Simulation summary

trigonal MnSnN2 in P3m1, -0.75% biaxial strain in the (0001) plane; rev-vdW-DF2; net magnetic moment μ: 0.6 μB/atom